Formula	System	Theory	Remark	Result
aqueous cleavage of the Si-Si bond of Si(OSiH3)(SiH3)(OH)-SiH3 (a cluster model of silicon with oxygen) by F⁻	extra explicit waters: 3, etchant: 1 M, mechanism: associative	ωB97M-V/C-PCM//B3LYP-D4	this method missed its lab check	ΔG‡ at 25 °C (maximum rise in G from the reactants or any prior minimum) 32.8 kJ mol⁻¹; log10 of the per-bond transition state theory rate in s⁻¹ at 25 °C in 1 M etchant 7.1
aqueous-phase water attack that breaks the Si-O bond of the Si oxynitride model cluster Si(NH$_{2}$)$_{2}$(OH)-OSiH$_{3}$	3 further explicit waters, in pure water, a second alternative to the lowest path found, associative path	ωB97M-V/C-PCM//B3LYP-D4	this method missed its lab check	ΔG‡ at 25 °C (maximum rise in G from the reactants or any prior minimum) 71.0 kJ mol⁻¹